Calculated properties

formula; symmetry; theory; spectral reflectance R(λ) at 450 nm [%]; spectral reflectance R(λ) at 550 nm [%]; spectral reflectance R(λ) at 633 nm [%]; spectral reflectance R(λ) at 650 nm [%]
Zr3Co2RuGa3; P-62m, hexagonal; DFT (r2SCAN); 51; 52; 52; 52
Ag5ScSe4; C2/m, monoclinic; DFT (r2SCAN); 35; 37; 39; 38
LaRhPF; P4/nmm, tetragonal; DFT (r2SCAN); 47; 40; 46; 47
Y5Rh2Pt2; Cmce, orthorhombic; DFT (r2SCAN); 50; 49; 55; 56
LaMg6Ag; R-3m, rhombohedral; DFT (r2SCAN); 67; 77; 75; 74
LaPd4Si2; P42/mnm, tetragonal; DFT (r2SCAN); 52; 53; 54; 55
Pd8PtBi2; Immm, orthorhombic; DFT (r2SCAN); 61; 63; 66; 67
Hf4AlAs; I422, tetragonal; DFT (r2SCAN); 46; 49; 48; 48
La2AgAl; Pmm2, orthorhombic; DFT (r2SCAN); 55; 63; 61; 62
Y2In3Ga3; Pmmm; DFT (r2SCAN); 68; 71; 70; 70
NbAgAu; P4/nmm, tetragonal; DFT (r2SCAN); 59; 64; 65; 64
YCuGa5; P4/mmm, tetragonal; DFT (r2SCAN); 70; 69; 67; 67
Ca3MgAl; Cmcm, orthorhombic; DFT (r2SCAN); 47; 55; 65; 65
Y2ScNiCu2Al3; Amm2, orthorhombic; DFT (r2SCAN); 51; 53; 54; 53
Sc3NiIr2; Cmmm, orthorhombic; DFT (r2SCAN); 33; 42; 54; 56
LaAgZn2; F-43m; DFT (r2SCAN); 45; 62; 69; 72